Calculated properties

Q: What does MACE-MPA-0 (machine-learned potential) give for ordered Si0.5Ge2.5N4 in R-3m, #166 ([11-20]–[1-100] shear strain: +6.75%)?
A: The E(ε) − E(0) is 24.78 meV atom⁻¹ and the shearing stress (τ) is 11.93 GPa.

Task: estimate the PET-MAD-S 1.6+D3(BJ) (machine-learned potential) result for WMoSSe3 in P3m1, #156 (-2.25% (0001) biaxial strain).
Answer: E(ε) − E(0) 15.12 meV atom⁻¹ and mean in-plane stress σ_∥ (positive = tensile) -5.607 GPa

Task: estimate the DFT (PBE) result for In3Cu5O4 in C2, #5 (+2.25% (100) biaxial strain).
Answer: E(ε) − E(0) 1.251 meV atom⁻¹ and mean in-plane stress σ_∥ (positive = tensile) 0.690 GPa

Q: What does PET-OMAD-S (machine-learned potential) give for perovskite barium zirconium sulfide (+2% (100) biaxial strain)?
A: The E(ε) − E(0) is 4.668 meV atom⁻¹ and the mean in-plane stress σ_∥ (positive = tensile) is 1.537 GPa.

Task: estimate the MACE-MPA-0+D3(BJ) (machine-learned potential) result for H2Mg2SiO5 in Imm2, #44 (+1% (001) biaxial strain).
Answer: E(ε) − E(0) 1.039 meV atom⁻¹ and mean in-plane stress σ_∥ (positive = tensile) 1.409 GPa

Task: estimate the SevenNet-l3i5 (machine-learned potential) result for YbMn2Sb2 in P-3m1, #164 (-3% (0001) biaxial strain).
Answer: E(ε) − E(0) 5.052 meV atom⁻¹ and mean in-plane stress σ_∥ (positive = tensile) -1.000 GPa

Q: What does Stillinger-Weber (force field) give for wurtzite zinc sulfide (-2% (0001) biaxial strain)?
A: The E(ε) − E(0) is 6.674 meV atom⁻¹ and the mean in-plane stress σ_∥ (positive = tensile) is -3.105 GPa.

Q: What does SevenNet-l3i5 (machine-learned potential) give for ordered Ge0.1Si0.9 in I-4m2, #119 (-1.6% [100] uniaxial strain)?
A: The E(ε) − E(0) is 2.079 meV atom⁻¹ and the axial stress under uniaxial loading (tensile positive) is -1.997 GPa.